Calculations on Y3GaN in Pm-3m with rev-vdW-DF2 yield an electronic density of states near the Fermi level (within about 0.2 eV) of 0.374 states/eV per atom.
With PBEsol+D3(BJ), we obtain for AgAu4Sn3 in Pmm2 ([001] axis strained by +2%, remaining dimensions unchanged) an electronic density of states near the Fermi level (within about 0.2 eV) of 0.394 states/eV per atom.
Calculations on Ga3Pd2 in P-3m1 with WC yield an electronic density of states near the Fermi level (within about 0.2 eV) of 0.276 states/eV per atom.
Calculations on SrZnSi in P63/mmc with DFT (LDA) yield an electronic density of states near the Fermi level (within about 0.2 eV) of 0.261 states/eV per atom.
With PBEsol+SOC, we obtain for CaIrGe2 in R-3m an electronic density of states near the Fermi level (within about 0.2 eV) of 0.588 states/eV per atom.
With TM, we obtain for Cu4PtTa in F-43m an electronic density of states near the Fermi level (within about 0.2 eV) of 0.539 states/eV per atom.
With rev-vdW-DF2, we obtain for MoZn3 in Pmm2 (at the lattice parameters of MoPd3) an electronic density of states near the Fermi level (within about 0.2 eV) of 0.386 states/eV per atom and an average Fermi velocity of 4.401 10⁵ m/s.
Calculations on Cd2MgO4Sn in R3m with DFT (LDA) yield an electronic density of states near the Fermi level (within about 0.2 eV) of 0.114 states/eV per atom.
Calculations on Si7Sn3 in Imm2 with DFT-r2SCAN yield an electronic density of states near the Fermi level (within about 0.2 eV) of 0.077 states/eV per atom.
Calculations on Heusler AlCu2Ti (+3% uniaxial strain parallel to [110]) with AM05 yield an electronic density of states near the Fermi level (within about 0.2 eV) of 0.435 states/eV per atom, an average Fermi velocity of 4.789 10⁵ m/s, an E_strained − E_unstrained of 6.155 meV atom⁻¹ and a uniaxial stress (tension positive) of 5.342 GPa.
Calculations on Cu2NbTi3 in P4/mmm with WC yield an electronic density of states near the Fermi level (within about 0.2 eV) of 1.476 states/eV per atom.
Calculations on Ba2LaO6Zr in C2/m with r2SCAN+SOC yield an electronic density of states near the Fermi level (within about 0.2 eV) of 0.967 states/eV per atom.
Calculations on GaNiZr4 in I422 with WC yield an electronic density of states near the Fermi level (within about 0.2 eV) of 1.169 states/eV per atom.
Calculations on Sc2TiO in Cmmm with BLYP yield an electronic density of states near the Fermi level (within about 0.2 eV) of 0.812 states/eV per atom and an average Fermi velocity of 2.621 10⁵ m/s.
With HSE12, we obtain for HfMoP in P-62m (at the lattice parameters of HfTiP) an electronic density of states near the Fermi level (within about 0.2 eV) of 0.258 states/eV per atom.
Calculations on Ba3Ca in Pm-3m (on the lattice of Ba3Sr) with DFT-r2SCAN yield an electronic density of states near the Fermi level (within about 0.2 eV) of 1.604 states/eV per atom, an average Fermi velocity of 1.891 10⁵ m/s, an isotropically averaged Drude plasma energy of 1.767 eV and an orientationally averaged ρλ figure of merit of 44.79 10⁻¹⁶ Ω m².